First-principles data

Compound; Space group; Functional; Result
PdAg6Au12; R-3, #148; r²SCAN; "first-neighbor distance r(Au–Au) 2.87 Å; Pd–Au nearest-neighbor distance 2.87 Å; first-neighbor distance r(Ag–Ag) 2.88 Å"
W3Al; Cmmm, #65; r²SCAN; "W–Al nearest-neighbor distance 2.68 Å; first-neighbor distance r(W–W) 2.73 Å"
Ca2PtGa3; Cm, #8; r²SCAN; "Pt–Ga nearest-neighbor distance 2.55 Å; first-neighbor distance r(Ga–Ga) 2.61 Å; Ca–Ga nearest-neighbor distance 3.04 Å; Ca–Pt nearest-neighbor distance 3.07 Å"
Cu3Si; Pmm2; r²SCAN; "Cu–Si nearest-neighbor distance 2.49 Å; first-neighbor distance r(Cu–Cu) 2.51 Å"
Hf4AlSnC2; P-6m2, #187; r²SCAN; "Hf–C nearest-neighbor distance 2.26 Å; Hf–Al nearest-neighbor distance 2.99 Å; Hf–Sn nearest-neighbor distance 3.06 Å"
SrCu(TeO3)2; C2/c, #15; r²SCAN; "Te–O nearest-neighbor distance 1.84 Å; Cu–O nearest-neighbor distance 1.93 Å; Sr–O nearest-neighbor distance 2.58 Å"
Ag6Zn7; R-3m; r²SCAN; "first-neighbor distance r(Zn–Zn) 2.51 Å; first-neighbor distance r(Ag–Ag) 2.66 Å; Ag–Zn nearest-neighbor distance 2.75 Å"
Pb2TiO(AsO4)2; P21/c; r²SCAN; "As–O nearest-neighbor distance 1.66 Å; Ti–O nearest-neighbor distance 1.75 Å; Pb–O nearest-neighbor distance 2.43 Å"